Simulation summary

At the rev-vdW-DF2 level, MoH2Cp adsorbed on Si-terminated Mo5Si3(110) shows a Mo–C bond length in the adsorbate of 2.33 angstrom.